K$_3$La$_3$S$_3$TeSe$_2$ in Cm
functional: DFT-LDA
calculated energy band gap: 1.89 eV

Ag3SnF7 in Cm
functional: DD-PBE0
calculated energy band gap: 4.28 eV